* Ni5Ga3 on F-terminated diamond(001): r2SCAN with HSE06 band edges (remark: this method failed its lab check) Ec − EF at the interface 1.38 eV, EF − Ev at the interface 3.92 eV
* Cr(110) on Ca-ended CaTiO3(010) (orthorhombic perovskite structure): r2SCAN+rVV10 with HSE06 band edges Ec − EF at the interface 0.09 eV
* ScIr on CdS(0001): r2SCAN with HSE06 band edges (remark: this method failed its lab check) Ec − EF at the interface -0.29 eV, EF − Ev at the interface 2.45 eV
* Bi2Ir2O7 (100) [Fd-3m] on top of Ba2ZrS4 (001) [I4/mmm]: r2SCAN+rVV10 with HSE06 band edges (remark: this method failed a lab check: a barrier's change between two metals on one substrate) Ec − EF at the interface -0.08 eV, EF − Ev at the interface 1.44 eV
* interface between TiPt3 and ZnTe (001): r2SCAN with HSE06 band edges (remark: this method failed its lab check) Ec − EF at the interface 1.78 eV, EF − Ev at the interface 0.18 eV
* Pm-3m TiRu(100) on R-3c AlF3(01-12): r2SCAN+rVV10 with HSE06 band edges (remark: this method failed a lab check: a barrier's change between two metals on one substrate) Ec − EF at the interface 3.33 eV, EF − Ev at the interface 7.41 eV
* monolayer SnSe supported on Ag (100): r2SCAN+rVV10 with HSE06 band edges (remark: this method failed a lab check: a barrier's change between two contacts, against spectra) Ec − EF at the interface 0.58 eV, EF − Ev at the interface 0.965 eV
* RhTe on InAlAs2(001): r2SCAN with HSE06 band edges (remark: this method failed its lab check) Ec − EF at the interface 0.44 eV, EF − Ev at the interface 0.92 eV
* VN (100) [Fm-3m] on top of PtP2 (100) [Pa-3]: r2SCAN+rVV10 with HSE06 band edges (remark: this method failed a lab check: a barrier's change between two metals on one substrate) Ec − EF at the interface 1.26 eV, EF − Ev at the interface 0.49 eV
* PdSi (101) [Pnma] on top of Sb2Se3 (101) [Pnma]: r2SCAN+rVV10 with HSE06 band edges (remark: this method failed a lab check: a barrier's change between two metals on one substrate) Ec − EF at the interface 0.40 eV, EF − Ev at the interface 0.94 eV
* Mg on O-terminated diamond(110): r2SCAN with HSE06 band edges (remark: this method failed its lab check) Ec − EF at the interface 3.83 eV, EF − Ev at the interface 1.47 eV
* interstitial hydrogen impurity at the interface between Au(001) and GaAs(001), 1.56×10¹⁴ cm⁻²: HSE06 hybrid DFT (remark: a lone dopant may differ; an idealized interface; the same calculation in r2SCAN failed its lab check on Si and Ge) electron Schottky barrier height 0.77 eV, Schottky barrier height for holes 0.58 eV
* interface between IrGe and AlGaN2 (10-10): r2SCAN with HSE06 band edges (remark: this method failed its lab check) Ec − EF at the interface 1.46 eV, EF − Ev at the interface 2.73 eV
* Sb (0001)/lithiophosphate-type Li3PO4 (010) interface: r2SCAN+rVV10 with HSE06 band edges Ec − EF at the interface 4.97 eV
* Hf2Ga3 on SiGe(110): r2SCAN with HSE06 band edges (remark: this method failed its lab check) Ec − EF at the interface 0.59 eV, EF − Ev at the interface 0.45 eV
* interface between CoSi and Si (001): r2SCAN with HSE06 band edges (remark: this method failed its lab check) Ec − EF at the interface 0.68 eV, EF − Ev at the interface 0.44 eV [lab value: CoSi on Si: Schottky barrier for electrons = 0.68 eV (n-type), Schottky barrier for holes = 0.38 eV (p-type)]
* interface between TiC and α-Ga2O3 (0001): r2SCAN with HSE06 band edges (remark: this method failed its lab check) Ec − EF at the interface -0.12 eV, EF − Ev at the interface 4.75 eV
* interface between Cu and GaSb (001): r2SCAN with HSE06 band edges (remark: this method failed a lab check: a barrier's change between two contacts on one III–V crystal; this method failed a lab check: a barrier's change between two nitrides or other such compounds on Si or Ge) Ec − EF at the interface 0.37 eV, EF − Ev at the interface 0.16 eV [lab value: Cu on GaSb: Schottky barrier for electrons = 0.47 eV (300 K, n-type; average where reported values spread)]
* HfB2 (0001) [P6/mmm] on top of CaCd2Sb2 (0001) [P-3m1]: r2SCAN+rVV10 with HSE06 band edges (remark: this method failed a lab check: a barrier's change between two metals on one substrate) Ec − EF at the interface 0.45 eV, EF − Ev at the interface 0.13 eV
* TiPdGe on Ge(111): r2SCAN with HSE06 band edges (remark: this method failed its lab check) Ec − EF at the interface 0.67 eV, EF − Ev at the interface -0.02 eV
* CoSi2 (111) [Fm-3m] on top of Mg4Ta2O9 (0001) [P-3c1]: r2SCAN+rVV10 with HSE06 band edges (remark: this method failed a lab check: a barrier's change between two metals on one substrate) Ec − EF at the interface 3.81 eV, EF − Ev at the interface 2.08 eV
* interface between PtSi and Si (001): r2SCAN with HSE06 band edges (remark: this method failed its lab check) Ec − EF at the interface 0.83 eV, EF − Ev at the interface 0.29 eV [lab value: PtSi on Si: Schottky barrier for electrons = 0.87 eV (n-type by convention), Schottky barrier for holes = 0.2 eV (p-type, approximate value)]
* Hf3Si2 (110) [P4/mbm] on top of ZnGa2S4 (100) [I-4]: r2SCAN+rVV10 with HSE06 band edges (remark: this method failed a lab check: a barrier's change between two metals on one substrate) Ec − EF at the interface 1.03 eV, EF − Ev at the interface 2.54 eV
* P63/mmc Ti2InN(10-10) on I41/amd ZrSiO4(110): r2SCAN+rVV10 with HSE06 band edges (remark: this method failed a lab check: a barrier's change between two metals on one substrate) Ec − EF at the interface 1.35 eV, EF − Ev at the interface 5.14 eV
* Co (10-10) [P6_3/mmc] on top of AgScSe2 (10-12) [P-3m1]: r2SCAN+rVV10 with HSE06 band edges (remark: this method failed a lab check: a barrier's change between two metals on one substrate) Ec − EF at the interface 0.60 eV, EF − Ev at the interface 0.75 eV
* Au (001)/monoclinic tungsten trioxide-type WO3 (001) interface: r2SCAN+rVV10 with HSE06 band edges Ec − EF at the interface 0.42 eV
* Pt (100) [Fm-3m] on top of Hg3S2Cl2 (100) [I2_13]: r2SCAN+rVV10 with HSE06 band edges (remark: this method failed a lab check: a barrier's change between two metals on one substrate) Ec − EF at the interface 0.85 eV, EF − Ev at the interface 2.23 eV
* TmAu (100) [Pm-3m] on top of HfZrO4 (001) [P2_1] [ferroelectric hafnia (100)]: r2SCAN+rVV10 with HSE06 band edges (remark: this method failed a lab check: a barrier's change between two metals on one substrate; 4f levels left out) Ec − EF at the interface 1.10 eV, EF − Ev at the interface 4.62 eV
* Ta (110)/orthorhombic perovskite-type CaZrO3 (001) interface: r2SCAN+rVV10 with HSE06 band edges Ec − EF at the interface 1.45 eV
* CuZn (110)/HfO2 (110) (polar orthorhombic hafnia type) interface: r2SCAN+rVV10 with HSE06 band edges Ec − EF at the interface 2.61 eV
* Au on CdSe(0001): r2SCAN with HSE06 band edges (remark: this method failed a lab check: a barrier's change between two contacts on one III–V crystal; this method failed a lab check: a barrier's change between two nitrides or other such compounds on Si or Ge) Ec − EF at the interface 0.58 eV, EF − Ev at the interface 0.84 eV [lab value: Au on CdSe: Schottky barrier for electrons = 0.49 eV (300 K)]
* Ni (001)/TiO2-terminated cubic perovskite-type BaTiO3 (001) interface: r2SCAN+rVV10 with HSE06 band edges Ec − EF at the interface 0.11 eV